First-principles data

Ir(111)-(2×2) with 0.25 ML of O in fcc sites, intact adsorbed Ta(NMe2)5, coverage 0.98 × 10¹⁴ cm⁻² | r2SCAN on r2SCAN+rVV10 geometries (remark: at best metastable, as a reacted form is lower) | work function with the adsorbate: 3.63 eV
bilayer of WSSe (Se-W-S from the bottom) on MoSSe (Se-Mo-S from the bottom) sliding from AbA BcB to AbA CaC stacking, site letters run upward, cations lowercase and anions uppercase, layers constrained to equal in-plane lattice constants | r2SCAN+rVV10 (remark: not checked against measurements) | switchable 2D polarization (half the magnitude of the change in the vertical dipole per area): 0.471 pC/m | interlayer binding energy (in AbA CaC stacking): 21.96 meV/Å² | sliding barrier (out of AbA CaC stacking): 17.97 meV per unit cell | sliding barrier per area (out of AbA CaC stacking): 1.981 meV/Å² | sliding barrier (out of AbA BcB stacking): 11.28 meV per unit cell | peak interlayer shear stress (out of AbA CaC stacking): 508 MPa
bare Cu(111), full inhibitor layer of pinacolborane (bound by HBpin → BC6H12O2* + ½ H2), 1.48 nm² cell, 2.7 molecules per nm² | optB88-vdW//r2SCAN+rVV10 (remark: r2SCAN+rVV10 missed its lab check on layers' densities and losses) | mean reaction energy per molecule: -0.40 eV | reaction energy of putting back the most weakly held molecule: -0.47 eV
vacancy-compensated Be-doped HfO<sub>2</sub> (monoclinic, P21/c) with 3.12% Be on cation sites and 1.56% vacancies on O sites, in-plane cell vectors of the polar phase's (001) plane scaled by +2% biaxial strain, own orientation of lowest energy, one special quasi-random Hf<sub>31</sub>BeO<sub>63</sub> cell | LDA (remark: not checked against measurements) | shortest edge of the pseudocubic cell: 5.051 Å | middle edge of the pseudocubic cell: 5.092 Å | longest edge of the pseudocubic cell: 5.286 Å
CH<sub>3</sub>CH<sub>2</sub>CH* dissociation into CH<sub>3</sub>CH<sub>2</sub>C* + H* on ScSi(010) (Sc/Si termination, c < a < b setting) | RPBE//rev-vdW-DF2 (remark: not checked against measurements; the program warned about an electronic state) | reaction energy (each species adsorbed separately): -0.20 eV
Mo on W's site beside O on Se's site in free-standing monolayer 2H-WSe2 | rev-vdW-DF2 | most stable charge with Fermi level in mid gap: 0.00 e
amorphous In-Ga-Zn-O (In:Ga:Zn = 5:1:3), In atom (with a share of the trapped electrons; neighbours O at 2.12, 2.14 and 2.30 Å; nearest metal Ga at 2.71 Å; 2.6 Å from the defect) at an O vacancy holding one H (charge -1; as H on metal; the missing O was bonded to 1 Ga and 2 Zn; nearest metals Zn at 2.0 Å, Zn at 2.0 Å, Ga at 2.1 Å, In at 2.6 Å and Ga at 3.3 Å) | LAK on r2SCAN geometries (remark: such values missed their lab check, which had only other elements; a learned potential made the glass; metals trap two of the electrons, and in HSE06 such forms are almost never as stable as charge +1) | quadrupole coupling C_Q of ¹¹⁵In: 369 MHz | field-gradient asymmetry η: 0.82
magnesium monoxide (Fm-3m, #225), germanium incorporated on the magnesium sublattice, q = +2 | PBEsol | on-site force constant of Ge (in any direction): 25.5 eV/Å²
bilayer of a-HfO<sub>2</sub> on top of a-SiO<sub>2</sub>, O atom (bonded to 3 Hf at 2.08 to 2.13 Å; 2.1 Å from the defect's centre; 5.2 Å into the amorphous HfO2 from the interface) at an O vacancy (charge +2; 5.5 Å into the amorphous HfO2 from the interface) in a stack | r2SCAN ΔSCF on HSE06 geometries (remark: atoms' shifts narrowly missed their lab check; one small model of the interface) | core-level O 1s binding-energy shift (relative to the same atom without the defect): 0.54 eV
SiO2 on Si(001), added F atom (bonded to 1 Si at 1.58 Å; 2.7 Å into the amorphous SiO2 from the interface) at a Si dangling bond (backed by three O) with added F (charge 0; 2.9 Å into the amorphous SiO2 from the interface) in a stack | r2SCAN ΔSCF on HSE06 geometries (remark: atoms' shifts narrowly missed their lab check; one small model of the interface) | core-level F 1s binding energy (from the valence band maximum of Si, calibrated to one measured line): 686.99 eV
InGaZnO<sub>4</sub> in a low-density amorphous state at 4.75 g/cm³, In atom (neighbours O at 2.12, 2.12, 2.16, 2.20 and 2.20 Å; nearest metal Zn at 2.98 Å; 5.64 Å from the defect) at an O vacancy holding one H (charge 0; as H on metal; the missing O was bonded to 2 Ga and 1 Zn; nearest metals Zn at 1.7 Å, Ga at 1.7 Å, Ga at 2.7 Å, Ga at 3.6 Å and In at 3.8 Å) | r2SCAN (remark: a learned potential made the glass; it may ionize in a larger cell; this form is never the stable one in HSE06) | net s spin on the atom (in its PAW sphere): 0.014 electrons | net p spin on the atom (in its PAW sphere): 0.009 electrons | net d spin on the atom (in its PAW sphere): 0.006 electrons
gas-phase reaction InH2Et → InH2 + Et | a collision-limit estimate on CCSD(T)//PBE0-D3(BJ) (remark: not checked against measurements) | log10 of an upper bound on the high-pressure rate constant in s⁻¹ (200 °C): -8.9 | log10 of an upper bound on the high-pressure rate constant in s⁻¹ (300 °C): -4.2 | log10 of an upper bound on the high-pressure rate constant in s⁻¹ (400 °C): -0.8
β-phase Ga<sub>2</sub>O<sub>3</sub>(010) surface after hydroxylation, with areal densities of 5.8 nm⁻² for terminal OH and 5.8 nm⁻² for bridging OH, reaction O-H* + ZnMe2 → O-ZnMe* + CH4 (first ligand exchange), surface supercell of 1.37 nm² | r2SCAN+rVV10 | Bader charge of the reacting H atom at the transition state: 0.48 e | Bader charge of the reacting Zn atom at the transition state: 1.05 e | Bader charge of the reacting C atom at the transition state: -0.42 e
scission of SiHI<sub>2</sub>* into SiHI* and I* on Si-terminated MnP-type RhSi(011) (cell axes ordered b < a < c) | rev-vdW-DF2 (remark: not checked against measurements) | reaction energy (each species adsorbed separately): -0.31 eV
amorphous SiBCN with 8 at.% H (Si<sub>28</sub>B<sub>24</sub>N<sub>54</sub>C<sub>8</sub>H<sub>10</sub> model), reaction B-C + H2 → B-H + H-C of one molecule with one B-C bond, at one 1.64 Å bond picked for a low transition state, with the attacked B bonded to 1 N and 2 C, and the leaving C to 2 B and 2 Si at angles of 91°, 117° and 121° to the bond, at the transition state | r2SCAN+rVV10 (remark: the glass is a bond-switching model; other bonds change too) | Bader charge of the attacked B: 1.88 e | Bader charge of the leaving C: -2.26 e | Bader charge of the molecule's attacking H: -0.36 e | Bader charge of the transferred H: 0.09 e
parallel-stacked heterobilayer of HfSe<sub>2</sub> on GaSe sliding from the AbbA BcA to the AbbA CaB configuration, site letters run upward, cations lowercase and anions uppercase, layers constrained to equal in-plane lattice constants | LDA (remark: not checked against measurements; the LDA lacks long-range dispersion) | interlayer binding energy (in AbbA BcA stacking): 11.29 meV/Å²
Si<sub>0.5</sub>Ge<sub>0.5</sub>(100)-(2×1) with one H per dimer atom, after I substitution of 0.8 H per nm², cell area 1.23 nm² | r2SCAN+rVV10 (remark: one random arrangement of the alloy) | number of broken back bonds in the cell: 0.0
C<sub>2</sub>H<sub>5</sub>* → CH<sub>3</sub>CH* + H* on the Si-terminated Mo<sub>3</sub>Si(110) surface | harmonic transition-state theory on RPBE//rev-vdW-DF2 | log10 of the forward rate constant in s⁻¹ (200 °C): 2.8 | log10 of the forward rate constant in s⁻¹ (300 °C): 4.5 | log10 of the forward rate constant in s⁻¹ (400 °C): 5.7 | log10 of the backward rate constant in s⁻¹ (300 °C, per site at unit coverages): 11.7
bare Si(100), with buckled dimers (p(2×2)), SiCl4 adsorbed, 1.18 nm² cell | rev-vdW-DF2//r2SCAN+rVV10 (remark: this method missed its lab check on desorption) | molecular adsorption energy (negative if bound): -0.43 eV
pristine Mo(110), MoOCl4 adsorbed on a full inhibitor layer of pyridine (bound by pyridine → C5H4N* + ½ H2; 4.6 per nm²), at a gas pressure of 10 Pa, in a 1.54 nm² simulation cell | transition-state theory on optB88-vdW//r2SCAN+rVV10 (remark: not checked against measurements; each molecule is taken to wait as the bound ion; the adsorbed precursor is ionized, so this holds only at about one per cell; with estimated vibrations) | log10 of the equilibrium fractional coverage by the intact molecule, ignoring reactions (400 °C): 0.0
fluorinated m-HfO<sub>2</sub>(-111) with 18.3 F/nm², ligand transfer F* + Zn(C2H5)2 → C2H5* + ZnF(C2H5), which hands C2H5 to a top Hf atom (originally bonded to 5 F and 3 O), cell area 1.31 nm² | ωB97M-V//r2SCAN+rVV10 (remark: not checked against measurements; the starting site has a lower form; the surface is metastable, as it has a lower form) | adsorption energy before reaction (negative if bound): -0.59 eV | reaction energy (from the separated reactants to the separated products): 1.05 eV | reaction energy (from the separated reactants to the adsorbed products, before desorption): -0.53 eV | desorption energy of the gaseous product: 1.58 eV
gaseous TiCp2Me⁻, triplet, anion of: bis(cyclopentadienyl)(methyl)titanium | ωB97M-V//ωB97X-D3(BJ) (remark: the singlet is spin-contaminated, so the true gap may differ much) | electronic energy of the singlet relative to the triplet: 0.19 eV
added Tl atom in a-InGaZnO<sub>4</sub>, charge q = +1, average of all cells | r2SCAN (remark: a learned potential made the glass; charge or spin leaves the guest in some cells) | Bader charge of Tl (at the transition state of migration): 1.07 e | net spin moment (at the transition state of migration): 0 μB | distance from Tl to its nearest atom (at the transition state of migration): 2.21 Å | strain energy of the glass (at the transition state of migration): 3.72 eV
bare Cu(111) versus amorphous HfO2 with 6.7 OH per nm², initial uptake of HfCl4 after the inhibitor pyridine (100 Pa; a layer with a one-molecule gap in each cell wherever it stays), precursor at 10 Pa | transition-state theory on r2SCAN+rVV10 (no better than guessing on published processes) (remark: this method missed its lab check on sticking probabilities; first steps on ideal surfaces, not a film's selectivity; one patch of a glass that a learned potential made; the limits are for a further step that takes 1 s or no time; this approach missed its lab check on selectivity; uptake on Cu(111) is rough; uptake on HfO2 may be too high) | lower limit of log10 of the uptake rate on Cu(111) over that on HfO2 (150 °C): -7.9 | lower limit of log10 of the uptake rate on Cu(111) over that on HfO2 (250 °C): -9.4 | lower limit of log10 of the uptake rate on Cu(111) over that on HfO2 (350 °C): -7.2 | upper limit of log10 of the uptake rate on Cu(111) over that on HfO2 (150 °C): 0.0 | upper limit of log10 of the uptake rate on Cu(111) over that on HfO2 (250 °C): 0.0 | upper limit of log10 of the uptake rate on Cu(111) over that on HfO2 (350 °C): 0.0